First-principles data

Mo2SSe2Te, Sb dopant on a Te site in a sheet, with 25% antimony by HSE06 → theoretical largest gap near E_F 0.982 eV, theoretical occupied-unoccupied gap 0.610 eV, total spin magnetic moment of the cell 1 μB, maximum atom-resolved spin moment 0.307 μB
BaB2VO6 (space group R-3), Ge substituting for B, 1 in 8 by r²SCAN (remark: doubtful: the run may have ended in a false, metastable or unconverged electronic or spin state) → maximum atom-resolved spin moment 1.351 μB
Sc4C3 (space group I-43d), La substituting for Sc, 1 in 16 by r²SCAN → a-axis lattice constant 7.325 Å, average distance from the dopant site to its 3 nearest neighbors 2.489 Å, lattice volume change on a per-atom basis 4.472 %
strontium bismuth fluoride (Sr2BiF2) (space group #139), neutral interstitial Bi, supercell size: 25 atoms, reference: pure elements by HSE06 (remark: doubtful: it includes the strain energy of another functional's geometry) → formation enthalpy 2.3 eV
RhPdZnAl intermetallic (space group #99), (110) face, d_slab = 4.3 Å by PBEsol → WF 4.8 eV
scandium tungsten nitride (ScWN3) (space group #11) by HSE06 → shortest interatomic distance 1.785 Å
BaMnCO3F2 (space group #176) by r²SCAN → maximum atom-resolved spin moment 4.310 μB
rubidium thallium bromide (Rb2TlBr3) (space group #71), (001) face, d_slab = 14.3 Å by PBEsol → specific surface energy 0.2 J m⁻²
HgZn3S3Te (space group #160), neutral vacancy on the Zn sublattice (site 2 of 3), supercell size: 32 atoms, reference: pure elements by OFR2 (remark: doubtful: it includes the strain energy of another functional's geometry) → formation enthalpy 1.6 eV
SrCuGaSi2 (space group I-4m2), (100) surface, 6.4 Å film by r²SCAN → WF 3.9 eV
RuCo2Rh3Al6 (space group Pmm2) by r²SCAN → mean atomic volume 13 Å3/atom
Zn4In4GaGe3 (space group P1) by HSE06 → ΔE_f 0.1 eV atom⁻¹
MoSi2-type Ti2Pd (space group #139), La dopant on a Ti site, with 10% lanthanum by PBEsol → density of electronic states g(E) within roughly 0.4 eV on either side of the Fermi level 0.900 states/eV per atom
zirconium germanide (Zr5Ge4) (space group #193) by r²SCAN-L → density of electronic states g(E) within roughly 0.4 eV on either side of the Fermi level 0.521 states/eV per atom
La3Pd intermetallic (space group #62) by PBEsol → bulk modulus K 39 GPa
Rh5Pd intermetallic (space group #123) by r²SCAN → ΔE_f 0.0 eV atom⁻¹